Calculated properties

Task: estimate the RPBE//rev-vdW-DF2 result for the reaction CoCp(CO)2* → Co(CO)2* + (Cp)* on Si-terminated CoSi2(111) (remark: DFT didn't follow the whole path).
Answer: activation barrier from the adsorbed reactant 0.81 eV and energy of the transition state relative to the gas-phase reactant 0.86 eV